First-principles data

With r2SCAN meta-GGA, we obtain for Ni6Zn5Ga (space group P2/m) an unscreened plasma frequency of 6.12 eV, a vF,rms of 7.68 ×10⁵ m/s, a ρλ of 10.6 ×10⁻¹⁶ Ω m², a minimum plasma energy ħω_p of 5.16 eV, a largest principal value of ωp of 7.69 eV and a ρλ product along the best axis of 6.90 ×10⁻¹⁶ Ω m².

With r2SCAN meta-GGA, we obtain for Sc₄MgC₂S (space group P6̄m2) a site-resolved magnetic moment (Mg) of 0.08 μB.